DFT results

According to harmonic transition-state theory on r²SCAN+rVV10//rev-vdW-DF2, the reaction CH3OH* → CH3O* + H* on Mo(110) precovered with 1.1 PhMe per nm² (1.75 nm² cell) (remark: the same calculation in rev-vdW-DF2 missed its lab check on clean surfaces' barriers; any barrier to entering the layer is left out) has a log10 γ (reaction probability per gas-phase collision with the surface, no blocking by the layer, 300 °C) of 0.0.